Simulation summary

HSE06 on r²SCAN+rVV10 geometries gives a freestanding Hf<sub>0.5</sub>Zr<sub>0.5</sub>O<sub>2</sub> membrane with (001) faces and 6 cation layers, derived from the polar oIII polymorph (Pca2_1) ([001] polar axis, Hf and Zr on alternating atomic planes, adsorption of 2 H<sub>2</sub>O per face plus transfer of 1 H⁺ from the positive to the negative face in each 26 Å² cell) (remark: not checked against measurements) a surface formation energy (mean of both faces, relative to the crystal and free H2O at 0 K) of -0.1 J m⁻², a relative energy (references: bulk monoclinic P21/c and free H<sub>2</sub>O, 0 K) of 37.8 meV per cation and a relative energy of the parent bulk polymorph, referenced to bulk monoclinic P21/c of 67.1 meV per cation.

LAK on r²SCAN geometries gives an O vacancy (charge +1; the missing O was bonded to 3 Ga; nearest metals Ga at 1.7 Å, Ga at 2.1 Å, Ga at 2.4 Å, Ga at 3.2 Å and Ga at 3.4 Å) in Ga<sub>2</sub>O<sub>3</sub> with an amorphous structure (remark: not checked against measurements; a learned potential made the glass; this form is never the stable one in HSE06) an overall ESR hyperfine broadening from In, Ga and H nuclei (standard deviation σ) of 151.5 mT, a square root of the second central moment of the full EPR spectrum due to In, Ga and H hyperfine interactions without the nucleus contributing most of 7.7 mT and a normalized participation ratio of the spin density (~180-atom cell) of 0.022.